With GGA-PBE, we obtain for a 2D sheet of NbSn3S8 (niobium tin sulfide) (remark: doubtful: the cell and its end members may not have kept one structure) an energy of mixing from SnS2 and NbS2 as such sheets of 53.67 meV/atom.